First-principles data

orthorhombic NiFe3B2 in Fmm2, orthorhombic by r2SCAN -> mean ε2 over 800–2500 nm (interband only, no Drude term) 42
monoclinic Zn3Ru2La2 in C2/m, monoclinic by r2SCAN -> mean ε2 over 800–2500 nm (interband only, no Drude term) 37
YScAl3Si2 in Cm by r2SCAN -> mean ε2 over 800–2500 nm (interband only, no Drude term) 33
Ca4AgGa in P4/mmm by r2SCAN -> mean ε2 over 800–2500 nm (interband only, no Drude term) 25